DFT results

| Compound | Case | Theory | Remark | Result |
|---|---|---|---|---|
| Al2O3/Al0.25Ga0.75N(0001) stack | O vacancy (charge +1; spin moment 1 μB; 3.0 Å into the amorphous Al2O3 from the interface at the Ga face (0001) of Al0.25Ga0.75N; nearest its centre are Al at 2.0 Å, Al at 2.2 Å and O at 2.2 Å) in a stack | PBEsol on HSE06 geometries | atoms' shifts narrowly missed their lab check; one small model of the interface; the glass has partly ordered | defect-induced initial-state Al 2p CLS of a single atom at 2.6 Å from the centre of the defect 0.56 eV; defect-induced initial-state O 1s CLS of a single atom at 2.6 Å from the centre of the defect 0.68 eV; initial-state ΔBE(O 1s) due to the defect (avg. of 2 atoms, lower ΔBE of 2 site types 2.8 Å from defect center) 0.54 eV; defect-induced initial-state O 1s binding-energy shift for one atom 2.8 Å from the defect center (higher-valued of 2 site types at that distance) 0.59 eV; initial-state O 1s BE shift due to the defect for the atom with the lower of 2 distinct values 2.9 Å from its center 0.41 eV; defect-induced initial-state O 1s binding-energy shift for one atom 2.9 Å from the defect center (higher-valued of 2 site types at that distance) 0.47 eV |
| a-Al2O3/a-InGa3Zn2O8 stack | O vacancy with added N (charge -1; 5.4 Å into the amorphous Al2O3 from the interface; nearest its centre are N at 0.0 Å, Al at 1.8 Å and Al at 2.0 Å) in a stack | PBEsol on HSE06 geometries | atoms' shifts narrowly missed their lab check; one small model of the interface; includes a wider rearrangement of the stack | defect-induced initial-state Al 2p CLS of a single atom at 1.8 Å from the centre of the defect -0.33 eV; initial-state ΔBE(Al 2p) due to the defect (avg. of 2 atoms, lower ΔBE of 2 site types 2.0 Å from defect center) -0.49 eV; defect-induced initial-state Al 2p binding-energy shift for one atom 2.0 Å from the defect center (higher-valued of 2 site types at that distance) -0.40 eV; defect-induced initial-state Al 2p CLS of a single atom at 2.2 Å from the centre of the defect -0.18 eV; initial-state O 1s BE shift due to the defect for the atom with the lower of 2 distinct values 2.6 Å from its center -0.30 eV; defect-induced initial-state O 1s binding-energy shift for one atom 2.6 Å from the defect center (higher-valued of 2 site types at that distance) 0.08 eV |